DFT results

Calculations on a Ga atom (bonded to 5 O; 3.98 Å from the defect) at interstitial H (charge +1; as a hydroxyl; nearest metals Zn at 2.5 Å, In at 2.6 Å, Zn at 2.6 Å, In at 2.8 Å and In at 3.0 Å) in low-density a-InGaZnO4 (ρ = 4.75 g/cm³) with LAK on r2SCAN geometries (remark: such values missed their lab check; a learned potential made the glass) yield a quadrupole coupling C_Q of ⁷¹Ga of 9.9 MHz.
With optB86b-vdW, we obtain for a parallel bilayer of MoSe2 in AbA BcB stacking (sites lettered from the bottom, anions in capitals) (remark: not checked against measurements) a valence band maximum relative to the vacuum above of -5.344 eV and a conduction band minimum relative to the vacuum above of -4.138 eV.